Computed values

According to HSE06, the vacancy–Y complex (V_Al–Y_Al) in alpha-Al2O3 (R-3c) (charge 0, spin 1/2, about C1 symmetry, nucleus: Al with 6 O at 1.83 to 1.98 Å, 1.98 Å from the atom with the most spin) (remark: a lower, rearranged state exists; the isotropic part lacks core polarization) has a principal ²⁷Al hyperfine value (smallest in size) of -10.3 MHz, a principal ²⁷Al hyperfine value (middle in size) of -13.2 MHz and a principal ²⁷Al hyperfine value (largest in size) of -13.3 MHz.